Calculated properties

We ran DFT-r2SCAN on a cadmium atom occupying a chromium lattice site (Cd<sub>Cr</sub>) in A15 Cr<sub>3</sub>Si (1 out of 24) and found that its DOS near E<sub>F</sub> (about ±0.4 eV) is 0.709 states/eV per atom.

We ran DFT-HSE06 on Ta<sub>2</sub>Nb<sub>5</sub>Co<sub>6</sub> (space group R-3m) and found that its DOS near E<sub>F</sub> (about ±0.4 eV) is 0.711 states/eV per atom.

We ran EAM (force field) on Fe<sub>5</sub>NiAl<sub>6</sub> (space group Cmmm) and found that its compression modulus is 77 GPa.

When In substituting for Ti in D022 TiAl3 (space group I4/mmm) (1 in 16) is calculated with DFT-r2SCAN, the substitutional energy is 3.1 eV.

We ran DFT-PBEsol on FeAl<sub>2</sub>Cd<sub>4</sub> (space group C2/m) and found that its volume is 18 Å³ per atom.

When a neutral Hf-on-V antisite in Hf2VS4Se2 (space group P-3m1) (36-atom cell, from the pure elements) is calculated with PET-OMat-S (machine-learned potential) (remark: doubtful: it includes the strain energy of another functional's geometry), the energy of formation is -1.9 eV.

When a neutral indium-on-scandium antisite (In<sub>Sc</sub>) (site 2 of 2) in Sc<sub>2</sub>In<sub>3</sub>GaN<sub>6</sub> (space group Pm) (24-atom cell, μ<sub>i</sub> = μ<sub>i</sub>(pure element)) is calculated with r2SCAN+D3(BJ)-ATM, the energy of formation is 4.4 eV.

We ran HSE06+D3(BJ) on Zr3TaS8 (space group R-3m) and found that its DOS near E<sub>F</sub> (about ±0.4 eV) is 0.264 states/eV per atom.

When Mg<sub>2</sub>Pd<sub>3</sub>Sn<sub>3</sub>(11-20) surface (space group P6<sub>3</sub>/mcm) (7.9 Å thick layer) is calculated with DFT-PBEsol, the E<sub>surf</sub> is 1.2 J/m².

When Ga substituting for Co (next to 8 Co) in Fe3Co5 (space group R-3m) (1 in 20) is calculated with DFT-r2SCAN, the DOS near E<sub>F</sub> (about ±0.4 eV) is 0.566 states/eV per atom, the spin polarization near E<sub>F</sub> is -53.84 % and the maximum site-projected spin moment is 3.091 Bohr magnetons.

When Sc<sub>2</sub>Pd<sub>12</sub>BiSb (space group I4/mmm) is calculated with DFT-PBEsol, the computed E<sub>g</sub> is 0.0 eV.

We ran TM on Y<sub>6</sub>AsBi<sub>5</sub> (space group C2/m) (remark: doubtful: it includes the strain energy of another functional's geometry) and found that its ΔH<sub>f</sub> is -1.0 eV atom⁻¹.

When the neutral cadmium self-interstitial (Cd<sub>i</sub>) in H<sub>8</sub>CdCuO<sub>4</sub>Cl<sub>4</sub> (space group P-1) (36-atom cell, μ<sub>i</sub> = μ<sub>i</sub>(pure element)) is calculated with DFT-HSE06 (remark: doubtful: it includes the strain energy of another functional's geometry), the energy of formation is -0.5 eV.

We ran DFT-HSE06 on ZrCuSn(11-20) surface (space group P6<sub>3</sub>mc) (4.4 Å thick layer) and found that its computed E<sub>g</sub> is 0.0 eV.

We ran DFT-HSE06 on a selenium atom occupying a cadmium lattice site (Se<sub>Cd</sub>) in Cu<sub>2</sub>CdSnTe<sub>4</sub> (space group I-42m) (1 out of 4) and found that its computed maximum gap around the Fermi energy is 0.854 eV and its computed ε(lowest unoccupied) − ε(highest occupied) is 0.854 eV.

When a neutral Sc-on-Zr antisite in ScZrRuAg (space group P4mm) (32-atom cell) is calculated with DFT-PBEsol, the DOS near E<sub>F</sub> (about ±0.4 eV) is 0.767 states/eV per atom.

When Bi<sub>2</sub>Sb<sub>2</sub>S<sub>2</sub>Te<sub>3</sub>Se (space group Cm) is calculated with SCAN, the harmonic average of the effective mass of holes over crystal directions is 0.252 m0.

We ran r2SCAN+SOC on CrAl<sub>4</sub>(100) surface (space group I4/m) (9.7 Å thick layer) (remark: doubtful) and found that its work function is 4.4 eV.

When a neutral F vacancy (site 4 of 4) in TlCdZrF7 (space group Cmcm) (40-atom cell) is calculated with DFT (LDA), the net spin magnetisation per cell is 1 Bohr magnetons.

We ran DFT-PBEsol on a zinc atom occupying a platinum lattice site (Zn<sub>Pt</sub>) (11-fold site) in Pt<sub>2</sub>Si (space group P31m) (1 out of 18) and found that its cell parameter a is 6.510 Å, its lattice parameter c is 3.519 Å, its average distance from the impurity site to the 11 nearest atoms is 2.770 Å and its change in cell volume per atom is -0.030 %.

We ran DFT-r2SCAN on InPd<sub>4</sub>Sb<sub>3</sub>(100) surface (space group Imm2) (8.1 Å thick layer) and found that its E<sub>surf</sub> is 0.9 J/m².

When Rb<sub>5</sub>Cl<sub>4</sub>I(100) surface (space group C2/m) (20.5 Å thick layer) is calculated with LAK (remark: doubtful: it includes the strain energy of another functional's geometry), the E<sub>surf</sub> is 0.3 J/m².

We ran r2SCAN+SOC on a neutral Rh vacancy in BaRhPt2Ga4 (space group R-3m) (32-atom cell, from the pure elements) (remark: doubtful: it includes the strain energy of another functional's geometry) and found that its energy of formation is 0.6 eV.

When a sheet of SnGeSTe (space group Pm) (1 layer) is calculated with r2SCAN+rVV10 (remark: doubtful), the conduction band minimum below the vacuum level is 4.3 eV.

When NiCl2 (hexagonal, R-3m) is measured, the density is 3.55 g/cm³ (298 K). We ran r2SCAN+rVV10 on NiCl2 (space group P21/c) and found that its cell parameter a is 5.302 Å, its unit cell dimension b is 3.851 Å, its lattice parameter c is 5.947 Å, its mass density is 3.592 g cm⁻³, its average nearest-neighbor distance ⟨d<sub>NN</sub>⟩ is 2.186 Å and its mean Cl–neighbor distance (2 nearest neighbors) is 2.188 Å.

We ran DFT-r2SCAN on B19 MoRh(001) surface (9.6 Å thick layer) and found that its DOS near E<sub>F</sub> (about ±0.2 eV) is 1.014 states/eV per atom.

We ran DFT-r2SCAN on Pb<sub>3</sub>SnS<sub>3</sub>Se(11-20) surface (space group R3m) (6.3 Å thick layer) (remark: doubtful: the cell's symmetry or starting geometry may have kept it from a lower structure) and found that its E<sub>surf</sub> is 0.4 J/m².

We ran DFT (LDA) on the (100) surface of Y2RhNiAl (space group Imm2) (6.2 Å film) and found that its work function is 3.1 eV.

We ran N12 on Hf<sub>2</sub>Pt<sub>3</sub>(001) surface (space group I4/mmm) (14.6 Å thick layer) (remark: doubtful: it includes the strain energy of another functional's geometry) and found that its E<sub>surf</sub> is 2.2 J/m².

We ran r2SCAN+D3(BJ)-ATM on the (100) surface of Mg2Zn3Se5 (space group I-4m2) (4.1 Å film) and found that its ionisation energy is 6.3 eV.

We ran DFT-r2SCAN on Sr2Pd6BSi (space group R-3m) and found that its DOS near E<sub>F</sub> (about ±0.4 eV) is 0.386 states/eV per atom.

We ran DFT-r2SCAN on a neutral copper-on-arsenic antisite (Cu<sub>As</sub>) in popovite (Cu<sub>5</sub>As<sub>2</sub>O<sub>10</sub>) (34-atom simulation cell) and found that its mean radial displacement of the defect's first coordination shell (positive outward) is 0.165 Å and its maximum host-atom displacement is 0.379 Å.